hexagonal La3P2Pd3Zn (P6_3/mmc) was studied in DFT (r2SCAN), where its atomic volume equals 21.9 Å3/atom.
tetragonal Nb8Ti5 (I4/m) was studied in DFT (PBEsol), where its atomic volume equals 17.1 Å3/atom.
tetragonal BiF2OTl (P4/nmm) was studied in DFT (r2SCAN), where its atomic volume equals 17.4 Å3/atom.
Within r2SCAN+rVV10, rhombohedral CdO3P (R-3) is found to have an atomic volume of 13.1 Å3/atom.